Calculated properties

orthorhombic CdBeSe₂ (Pna2₁, No. 33) by DFT-r2SCAN -> electronic permittivity by r2SCAN 6.07
monoclinic ordered AuTe₀.₅S₀.₅ (Cm, No. 8) by DFT-r2SCAN -> electronic permittivity by r2SCAN 12.32
CsGaSe₂-mC16 by DFT-r2SCAN -> electronic permittivity by r2SCAN 4.17
Ag2GaBSe4 (I-4) by DFT-r2SCAN -> electronic permittivity by r2SCAN 7.96